DFT results

AlCo₄Fe₆Mn (space group Pmma), (001)-oriented surface by r2SCAN -> surface energy 1.39 J/m²
WGa₂N₄ (space group I-4) by r²SCAN+rVV10 -> net moment 0.00 μB per atom
LaHgSb (space group Cmcm), (010) surface by r²SCAN+D4 -> work function 4.27 eV
Nb₂Li₃Na₃F₁₂ (space group Ia-3d) by r2SCAN (remark: the magnetic order is undecided) -> net moment 0.00 μB per atom
AlPt₆U (space group Cmmm) by r2SCAN -> largest atomic moment 1.49 μB, magnetisation 0.13 T, size of the spin polarisation at Fermi level 62 %, lead of parallel spins over the best other order 7 meV per magnetic atom
BiSnPt₅ (space group I4/mmm), (001)-oriented surface by r2SCAN -> adsorption energy of O by r2SCAN 1.74 eV, adsorption energy of OH by r2SCAN 0.57 eV, adsorption energy of O less that of OH by r2SCAN 1.17 eV
TaHfLuN₄ (space group P2₁) by r2SCAN -> calculated band gap 0.62 eV
HfZrO4 (space group P-1) by RPBE -> adsorption energy of H by RPBE 1.21 eV
Ca3V2O8 (space group C2/m) by r²SCAN+U -> net moment 0.00 μB per atom
Mg₅GdSr₅LiO₁₂ (space group P2₁/m) by r2SCAN -> density 4.88 g/cm³, energy above competing phases 89 meV/atom, cohesive energy 5.29 eV/atom
ZnLa₂O₄ (space group P4₂/ncm) by HSE06 -> net moment 0.00 μB per atom
B₉C₃N₈ (space group P-4m2) by r2SCAN -> volume 5.9 Å³ per atom